{"formula": "InTe", "case": "sheet", "xc": "PBE+D3(BJ)", "electron affinity [eV]": 3.80}
{"formula": "tin disulfide", "case": "ultrathin sheet", "xc": "HSEsol", "electron affinity [eV]": 5.03}
{"formula": "MoSeTe", "case": "sheet, two layers, parallel, Te over a hollow", "xc": "LDA", "remark": "doubtful", "electron affinity [eV]": 4.73}
{"formula": "AsSbSe2Te", "case": "sheet, two layers, parallel, Se over Se", "xc": "HSE06@PBE", "remark": "doubtful", "electron affinity [eV]": 4.58}
{"formula": "MoTe2", "case": "sheet, two layers, parallel, Te over Te", "xc": "r2SCAN+rVV10", "electron affinity [eV]": 3.91}
{"formula": "BiSbSe3", "case": "ultrathin sheet", "xc": "HSE06", "remark": "doubtful", "electron affinity [eV]": 4.88}
{"formula": "InGaS2", "case": "sheet, two layers, turned 180°, S over a hollow", "xc": "rVV10", "remark": "doubtful", "electron affinity [eV]": 5.05}
{"formula": "tungsten disulfide", "case": "ultrathin sheet, two layers, parallel, S over S", "xc": "r2SCAN", "electron affinity [eV]": 3.89}
{"formula": "STeW", "case": "ultrathin sheet, two layers, turned 180°, S over W", "xc": "HSE06", "remark": "doubtful", "electron affinity [eV]": 2.91}
{"formula": "cadmium chloride", "case": "ultrathin sheet", "xc": "SCAN", "electron affinity [eV]": 3.84}
{"formula": "BiGe2SbSe5", "case": "ultrathin sheet, two layers, turned 180°, Se over a deeper Se", "xc": "HSE06", "remark": "doubtful", "electron affinity [eV]": 4.64}
{"formula": "InSe", "case": "sheet, two layers, turned 180°, Se over a hollow", "xc": "r2SCAN", "electron affinity [eV]": 4.50}
{"formula": "lead iodide", "case": "ultrathin sheet, two layers, parallel, I over I", "xc": "PBE+D3(BJ)", "electron affinity [eV]": 3.77}
{"formula": "SnBiSbTe4", "case": "sheet, two layers, turned 180°, Te over Te", "xc": "HSEsol", "remark": "doubtful", "electron affinity [eV]": 4.61}
{"formula": "In2SeS", "case": "sheet, two layers, parallel, Se over S", "xc": "HSE06", "remark": "doubtful", "electron affinity [eV]": 4.48}
{"formula": "molybdenum diselenide", "case": "ultrathin sheet, two layers, turned 180°, Se over a hollow", "xc": "PBE+D3(BJ)", "electron affinity [eV]": 3.90}